formula; symmetry; system; theory; result; experiment
CoAlSn; Pnma; -; PET-OMat-S (machine-learned potential); lowest optical phonon at the zone centre (negative if imaginary) 64.55 cm⁻¹; -
Cs2TaBr6; P-3m1; -; MACE-MPA-0 (machine-learned potential); lowest optical phonon at the zone centre (negative if imaginary) 24.49 cm⁻¹; -
Mg6MnAs2; P-62m; -; PET-OMat-S (machine-learned potential); lowest optical phonon at the zone centre (negative if imaginary) 71.20 cm⁻¹; -
La2AlInO6; R-3; -; SevenNet-0 (machine-learned potential); lowest optical phonon at the zone centre (negative if imaginary) 58.43 cm⁻¹; -
Ag4CoAl5; P4/mmm; -; MACE-MPA-0 (machine-learned potential); lowest optical phonon at the zone centre (negative if imaginary) 26.12 cm⁻¹; -
C9H5F3MoO3; P1; -; PET-OMat-S+D3(BJ) (machine-learned potential); lowest optical phonon at the zone centre (negative if imaginary) 41.77 cm⁻¹; -
Zr2Mo3Ni; R-3m; -; SevenNet-l3i5 (machine-learned potential); lowest optical phonon at the zone centre (negative if imaginary) 75.65 cm⁻¹; -
LaCoAl6; P4/mmm; -; HSE03; lowest optical phonon at the zone centre (negative if imaginary) 87.80 cm⁻¹; -
PdNi5; C2/m; -; MACE-MPA-0 (machine-learned potential); lowest optical phonon at the zone centre (negative if imaginary) 114.5 cm⁻¹; -
Hf2TaV3C4; P-3m1; -; DFT (PBEsol); lowest optical phonon at the zone centre (negative if imaginary) -54.41 cm⁻¹; -
ZnHfO3; R-3c; -; MACE-MPA-0 (machine-learned potential); lowest optical phonon at the zone centre (negative if imaginary) 42.55 cm⁻¹; -
Sc4RhCu3; P4/mmm; -; MACE-MPA-0 (machine-learned potential); lowest optical phonon at the zone centre (negative if imaginary) 67.53 cm⁻¹; -
Ta4RhSn; I422; -; r2SCAN meta-GGA; lowest optical phonon at the zone centre (negative if imaginary) 48.45 cm⁻¹; -
BaGa2HfO6; R-3; -; MACE-MPA-0+D3(BJ) (machine-learned potential); lowest optical phonon at the zone centre (negative if imaginary) 63.80 cm⁻¹; -
C51H33Cl3O4S4; P1; 2 GPa; rVV10; lowest optical phonon at the zone centre (negative if imaginary) 44.71 cm⁻¹; -
SrLa2RuO6; R-3; -; SevenNet-l3i5 (machine-learned potential); lowest optical phonon at the zone centre (negative if imaginary) 109.9 cm⁻¹; -
Ge2N2O; Imm2; +2% biaxial strain in the (100) plane; DFT (PBEsol); "lowest optical phonon at the zone centre (negative if imaginary) 170.0 cm⁻¹; mean electronic relative permittivity 4.128; long-wavelength refractive index (mean over directions) 2.032"; Ge2N2O (phase not stated): refractive index 1.8 (film, GeO2 layer nitrided by long ammonia anneal)
LaCuAuGe2; I-4m2; -; PET-OMAD-S (machine-learned potential); lowest optical phonon at the zone centre (negative if imaginary) -40.52 cm⁻¹; -
Zr2WGe6; C222; -; PET-OMat-S (machine-learned potential); lowest optical phonon at the zone centre (negative if imaginary) 91.53 cm⁻¹; -
VRuIrSi3; Pmm2; -; MACE-MPA-0 (machine-learned potential); lowest optical phonon at the zone centre (negative if imaginary) 92.52 cm⁻¹; -
AuGaSSe; P3m1; -; r²SCAN+D3(BJ); lowest optical phonon at the zone centre (negative if imaginary) 35.71 cm⁻¹; -
C6H5N3OS; P2_1; 2 GPa; PET-MAD-S 1.6+D3(BJ) (machine-learned potential); lowest optical phonon at the zone centre (negative if imaginary) 39.41 cm⁻¹; -
CaZn2O3; Immm; -; DFT-LDA; lowest optical phonon at the zone centre (negative if imaginary) -123.8 cm⁻¹; -
Au4Ag4Ge; I4/mmm; -; MACE-MPA-0 (machine-learned potential); lowest optical phonon at the zone centre (negative if imaginary) 44.35 cm⁻¹; -
Hf2CTe; P6_3/mmc; -; PET-MAD-S 1.6 (machine-learned potential); lowest optical phonon at the zone centre (negative if imaginary) 62.00 cm⁻¹; -
CoPdPt6Ni6; Cm; -; EAM (force field); lowest optical phonon at the zone centre (negative if imaginary) 35.17 cm⁻¹; -
CoPd4Ni2Fe; P4mm; -; EAM (force field); lowest optical phonon at the zone centre (negative if imaginary) 62.07 cm⁻¹; -
SrTiF6; R-3m; -; MACE-MPA-0 (machine-learned potential); lowest optical phonon at the zone centre (negative if imaginary) -35.09 cm⁻¹; -
Ti3Cr2; R-3m; -; MACE-MPA-0 (machine-learned potential); lowest optical phonon at the zone centre (negative if imaginary) 172.7 cm⁻¹; -
TaSi3CGe3; P3m1; -; GFN1-xTB (tight binding); lowest optical phonon at the zone centre (negative if imaginary) 42.19 cm⁻¹; -
nickeline (NiAs); P63/mmc; -; DFT-LDA; lowest optical phonon at the zone centre (negative if imaginary) 120.1 cm⁻¹; -
Rb2SeCl4Br2; I4/mmm; -; PET-OMat-S+D3(BJ) (machine-learned potential); lowest optical phonon at the zone centre (negative if imaginary) 20.91 cm⁻¹; -